Calculated properties

rev-vdW-DF2 gives ordered Hf0.5Zr1.5NbN3 [P-6m2, #187] (remark: doubtful: it includes the strain energy of another functional's geometry) a formation energy from the elements of -1.74 eV atom⁻¹.
DFT-PBE gives Cu substituting for Zn (site 2 of 3) in BeZn3O4 [Cm] (8.33% Cu) a total spin magnetic moment of the cell of 1.001 μB and a largest on-site spin moment of 0.550 μB.